With PBEsol on r2SCAN geometries, we obtain for the model's 3 Ti atoms bonded to three Al, two O and one C in the electrode in a stack of amorphous HfO2 sandwiched between Ti3AlC(001) electrodes (remark: atoms' shifts narrowly missed their lab check; one small model of the interface; the stack's own moments are left out) a mean initial-state Ti 2p binding-energy shift (relative to the mean line inside the electrode) of 0.83 eV, a lowest initial-state Ti 2p binding-energy shift (relative to the mean line inside the electrode) of 0.74 eV and a highest initial-state Ti 2p binding-energy shift (relative to the mean line inside the electrode) of 0.90 eV.

Calculations on the model's 20 Ti atoms bonded to five N and one O in the electrode in a stack of amorphous HfO2/amorphous SiO2 stack sandwiched between TiN(001) electrodes with 1.7 additional oxygen atoms/nm² with PBEsol on r2SCAN geometries (remark: atoms' shifts narrowly missed their lab check; one small model of the interface) yield a mean initial-state Ti 2p binding-energy shift (relative to the mean line inside the electrode) of 0.37 eV, a lowest initial-state Ti 2p binding-energy shift (relative to the mean line inside the electrode) of 0.03 eV and a highest initial-state Ti 2p binding-energy shift (relative to the mean line inside the electrode) of 0.83 eV.

Calculations on the model's 25 Ti atoms bonded to five N and one O in the electrode in a stack of TiN(001)/amorphous Ta2O5/TiN(001) with an excess of 5.2 O atoms nm⁻² with PBEsol on r2SCAN geometries (remark: atoms' shifts narrowly missed their lab check; one small model of the interface) yield a mean initial-state Ti 2p binding-energy shift (relative to the mean line inside the electrode) of 0.52 eV, a lowest initial-state Ti 2p binding-energy shift (relative to the mean line inside the electrode) of 0.33 eV and a highest initial-state Ti 2p binding-energy shift (relative to the mean line inside the electrode) of 0.72 eV.

Calculations on the model's 26 Ti atoms bonded to five N and one O in the electrode in a stack of TiN(001)/amorphous Al2O3/TiN(001) with an excess of 5.2 O atoms nm⁻² with PBEsol on r2SCAN geometries (remark: atoms' shifts narrowly missed their lab check; one small model of the interface; the stack has a lower, rebuilt form) yield a mean initial-state Ti 2p binding-energy shift (relative to the mean line inside the electrode) of 0.46 eV, a lowest initial-state Ti 2p binding-energy shift (relative to the mean line inside the electrode) of -0.01 eV and a highest initial-state Ti 2p binding-energy shift (relative to the mean line inside the electrode) of 0.87 eV.

Calculations on the model's 7 Ti atoms bonded to three N, one Hf and one O in the electrode in a stack of monoclinic HfO2(001) between TiN(111) electrodes with PBEsol on r2SCAN geometries (remark: atoms' shifts narrowly missed their lab check; one small model of the interface) yield a mean initial-state Ti 2p binding-energy shift (relative to the mean line inside the electrode) of -0.64 eV, a lowest initial-state Ti 2p binding-energy shift (relative to the mean line inside the electrode) of -0.78 eV and a highest initial-state Ti 2p binding-energy shift (relative to the mean line inside the electrode) of -0.53 eV.